{"compound": "orthorhombic CoYGe₂", "space_group": "Cmcm, #63", "system": "(001) slab, 4.1 Å thin film", "method": "HSE", "electron work function [eV]": 4.15}
{"compound": "trigonal Pd₃Co₃Fe₂", "space_group": "P3m1, #156", "system": "(112̄0) slab, 6.6 Å thin film", "method": "HSE", "electron work function [eV]": 4.20}
{"compound": "Pd₂LaMgGe₂", "system": "(101̄0)-oriented film, about 8 Å thick, orientation given in the ordered crystal's axes, with nickel in place of the outermost palladium", "method": "HISS+SOC", "electron work function [eV]": 3.81}
{"compound": "monoclinic NiPtGe₂", "space_group": "P2₁/m, #11", "system": "(010) slab, 9.0 Å thin film", "method": "GGA-PBEsol", "electron work function [eV]": 4.86}
{"compound": "Ti3PdNi2", "space_group": "P4/mmm", "system": "(101) surface, 10.8 Å film", "method": "r²SCAN", "electron work function [eV]": 4.18}
{"compound": "tetragonal AuZr₂Ge₂", "space_group": "P4/mbm, #127", "system": "(100) slab, 13.6 Å thin film", "method": "rev-vdW-DF2", "electron work function [eV]": 3.78}
{"compound": "orthorhombic Mo₂BC", "space_group": "Cmcm, #63", "system": "(100) slab, 7.7 Å thin film", "method": "BEEF-vdW", "electron work function [eV]": 4.60}
{"compound": "triclinic In₂Pd₈La", "space_group": "P1̄, #2", "system": "(010) slab, 6.2 Å thin film", "method": "r2SCAN+SOC", "electron work function [eV]": 4.58}